Computed values

We ran LAK on r2SCAN geometries on an O atom (bonded to 4 In at 2.09 to 2.45 Å) in amorphous 5:1:6 indium-gallium-zinc oxide (quenched sample no. 3, free of defects) (remark: such values missed their lab check; a learned potential made the glass) and found that its ¹⁷O NMR quadrupolar coupling parameter C_Q is -2.26 MHz.
When the gas-phase reaction MoF5 + NH3 → MoF4(NH2) + HF is calculated with transition-state theory on r2SCAN-D4//PBE0-D3(BJ) (remark: not checked against measurements; the reactants first form a complex; the barrier from the reactants' complex may be much higher), the log10 of the reaction frequency per molecule (s⁻¹) in 100 Pa of co-reactant at 200 °C is 2.4, the log10 of the reaction frequency per molecule (s⁻¹) in 100 Pa of co-reactant at 300 °C is 2.4 and the log10 of the reaction frequency per molecule (s⁻¹) in 100 Pa of co-reactant at 400 °C is 2.3.
When the gas-phase dissociative electron attachment e⁻ + GeH(OMe)2 → GeH(OMe) + OCH3⁻ is calculated with ωB97M-V//ωB97X-D3(BJ) (remark: not checked against measurements), the thermodynamic threshold (T = 0 K) is 0.57 eV.
We ran optB88-vdW//rev-vdW-DF2 on the elementary step Si$_2$H$_6$(ads) + Cl(ads) → SiH$_3$SiH$_2$(ads) + HCl(ads) on the Si-terminated (111) surface of NiSi$_2$ (remark: the same calculation in rev-vdW-DF2 missed its lab check) and found that its E$_a$ relative to separately adsorbed reactants is 1.50 eV.
We ran HSE06 on the Zn$_{i}$ defect in GeAsSe [Pnna, orthorhombic] (remark: this charge state isn't settled) and found that its shortest Zn–Se separation, defect charge +2 is 2.44 Å, its shortest Zn–Se separation, defect charge 0 is 2.45 Å and its shortest Zn–Se separation, defect charge -2 is 2.55 Å.
When MoO$_2$Cl$_2$* dissociation to MoOCl$_2$* + O* on Cl/Mo(110) with 8.0 Cl atoms/nm² (supercell area of 1.12 nm²) is calculated with harmonic transition-state theory on optB88-vdW//rev-vdW-DF2 (remark: the same calculation in rev-vdW-DF2 missed its lab check on clean surfaces' barriers; the saddle has no imaginary mode on a rigid slab; the layer rearranges into a higher form than its reference, and a lower one may exist; may be too fast, as any rise to the separated fragments isn't counted), the base-10 logarithm of the reaction probability per incident gas molecule at 300 °C, if not blocked by the layer is -0.8.
When polar orthorhombic (Pca21) Hf0.5Zr0.5O2 with Pb on 3.12% of the cation sites and compensating vacancies on 1.56% of the O sites (stress-free, one quasi-random Zr16Hf15PbO63 cell, single domain, axis 1 the long one and 3 along the polarization as counted from fluorite) is calculated with LDA (remark: not checked against measurements), the piezoelectric tensor component d$_{33}$ is -2.9 pm/V, the piezoelectric tensor component d$_{31}$ is -1.0 pm/V, the piezoelectric tensor component d$_{32}$ is -3.0 pm/V, the piezoelectric tensor component d$_{15}$ is -1.8 pm/V, the piezoelectric tensor component d$_{24}$ is 8.3 pm/V and the d33,f (clamped film, along c) is -4.31 pm/V.
We ran optB86b-vdW on r2SCAN geometries on dissolved Co in Mo2C [Pbcn] (rich limits set by the pure elements or spontaneous vacancies, ignoring other compounds) (remark: not checked against measurements; this route is in doubt) and found that its activation energy for interstitial diffusion at equilibrium under Mo-rich conditions, referenced to the most stable site is 3.17 eV and its activation energy for interstitial diffusion at equilibrium under C-rich conditions, referenced to the most stable site is 3.45 eV.
When the Fe$_{Ga}$ defect in beta-gallium oxide [C2/m, monoclinic] (charge +1, spin 2, on the Ga site with 6 O at a mean 2.00 Å, about C1 symmetry, nucleus: O with 3 Ga at 1.86 to 2.04 Å and 1 Fe at 2.16 Å, 2.16 Å from the atom with the most spin) is calculated with r2SCAN on HSE06 geometries (remark: the ground state is unsure), the eQV_zz/h at the ¹⁷O nucleus is -2.28 MHz and the net unpaired spin inside the atomic Voronoi polyhedron is 0.093 electrons.
When O–P bond cleavage in adsorbed PO on Rh(211), leaving O* and P* is calculated with rev-vdW-DF2 (remark: not checked against measurements), the ΔE of reaction with adsorbates at infinite separation is -0.12 eV.
When Mg-doped ZnO (P63mc, 6.25% of Zn sites substituted, 2.6×10²¹ cm⁻³) (neutral dopants in a periodic supercell, undoped r2SCAN lattice parameters, without SOC) is calculated with TASK on r2SCAN geometries (remark: the same calculation in HSE06 missed its lab check), the computed doping-induced band gap change between the host-like band edges is 0.163 eV.
When a surface Al atom (bonded to 6 Ni and 4 Al, and to O of the adsorbate; 0.1 Å above the adsorbate-free surface's top heavy atom; one of 2 alike) beside intact adsorbed SO2 on clean NiAl(110) surface (surface coverage 1.08 nm⁻²) is calculated with r2SCAN+rVV10, the min. Al-Ni bond distance is 2.45 Å, the maximum bond distance r$_{max}$(Al–Ni) is 2.69 Å, the min. Al-Al bond distance is 2.91 Å, the longest Al–Al bond is 2.97 Å and the Al–O bond length to the adsorbate is 1.83 Å.